Simulation summary

KLuMg6S8 in P-3m1 was studied in r²SCAN, where its ρ equals 2.75 g cm⁻³, its decomposition energy ΔE_d (compound minus competing phases) equals 32 meV/atom and its E_coh per atom equals 4.19 eV/atom.
MnIn2O4 in Fd-3m was studied in r²SCAN+U, where its ρ equals 6.25 g cm⁻³ and its decomposition energy ΔE_d (compound minus competing phases) equals -6 meV/atom.
Fe2AlSb3O12 in Cmmm was studied in r²SCAN+U, where its ρ equals 5.93 g cm⁻³.
Ta7W in Pm-3 was studied in revTPSS, where its ρ equals 16.95 g cm⁻³ and its DOS at the Fermi level equals 1.23 per eV per atom.